First-principles data

Crystal & Space group & Method & Remark & Enthalpy of formation [eV atom⁻¹] \\
\hline
MgZnPt$_3$Si & #160 & LDA & doubtful: it includes the strain energy of another functional's geometry & -0.64 \\